crystal & space group & theory & mean atomic volume [Å³/atom] \\
\hline
Ga₃AuZr₄ & Pmm2 & r²SCAN & 19.7 \\
KRaYB6O12 & R3 & r²SCAN & 12.8 \\
PuLi₂Cs₂Te₄ & C2/m & r2SCAN+rVV10 & 35.3 \\
BaMnPO₄ClF & P2₁/c & r2SCAN+U & 14.9 \\